DFT (r2SCAN) gives CsFeI2Br (C2/m) a shear modulus (Hill average) of 3.54 GPa, a Young's modulus (Hill average) of 9.22 GPa, a highest zone-centre vibration of the computed cell of 244.7 cm⁻¹, a largest spin moment on one atom of 3.481 μB, a Poisson's ratio (Hill average) of 0.303 and a longitudinal speed of sound in a polycrystal of 1.752 km/s.
DFT (r2SCAN) gives the (010) surface of LaCrSe3 (Pnma) (3.9 Å film) a largest spin moment on one atom of 3.024 μB.
DFT (PBEsol) predicts that a film, in (001) orientation, of Ba2 Co1 N2 (roughly 13 angstroms thick, using the ordered phase's crystallographic axes, outermost nitrogen atoms replaced by oxygen) has a theoretical band gap of 0.00 eV.
hybrid DFT (HSE06) gives a (100)-oriented surface of ordered In0.5Al0.5S (I4/mcm) (d_slab = 3.9 Å) (remark: doubtful: it includes the strain energy of another functional's geometry) a surface energy of 0.24 J/m2.
DFT (r2SCAN) gives C1 Cl1 O2 Pb1 (C2/m) a volume of 16.5 Å³/atom.
DFT (r2SCAN) gives neutral Al_Pt in Al4 Pt4 Sr3 (I-42m) (33-atom cell, μi = μi(pure element)) a formation energy of 2.24 eV.
hybrid DFT (HSE06) gives a neutral Ti-on-Al antisite in TiMo5Al2 (P-4m2) (32-atom cell, from the pure elements) (remark: doubtful: it includes the strain energy of another functional's geometry) a formation energy of 0.73 eV.
SevenNet-0 (machine-learned potential) gives Al4 Ca2 Pd3 Pt3 (Cmmm) a bulk modulus of 122 GPa.